Computed values

Calculations on the (110) face of fluorite protactinium(IV) oxide (t_film = 5.7 Å) with DFT (r2SCAN) yield an average distance from each atom to its closest neighbor of 2.289 Å, a slab thickness d between the centres of the outermost atoms of 3.726 Å and a smallest interatomic separation of 2.252 Å.
Calculations on the (11-20) face of rhombohedral Sn2Ge3SeTe4 (R3m, rhombohedral) (t_film = 8.5 Å) with DFT (r2SCAN) yield an average distance from each atom to its closest neighbor of 2.758 Å, a slab thickness d between the centres of the outermost atoms of 6.641 Å and a smallest interatomic separation of 2.622 Å.
With DFT (r2SCAN), we obtain for the (010) face of orthorhombic Sr6Zn5Al (Cmmm, orthorhombic) (t_film = 16.2 Å) an average distance from each atom to its closest neighbor of 3.259 Å, a slab thickness d between the centres of the outermost atoms of 13.94 Å and a smallest interatomic separation of 3.170 Å.
Calculations on the (010) face of monoclinic Hf3TaNb2C6 (C2/m, monoclinic) (t_film = 14.4 Å) with DFT (r2SCAN) yield an average distance from each atom to its closest neighbor of 2.199 Å, a slab thickness d between the centres of the outermost atoms of 12.76 Å and a smallest interatomic separation of 2.100 Å.